Simulation summary

- Na3Sc3SnO8 (R-3m): r²SCAN shifted to the HSE06 gap onset of direct absorption at 1 per μm 5.21 eV, calculated onset above band gap 0.17 eV, onset of direct absorption at 10 per μm 6.29 eV, direct absorption at 589 nm 0.00 per μm, efficiency of an ideal solar cell 0.5 μm thick by direct absorption 0.0 %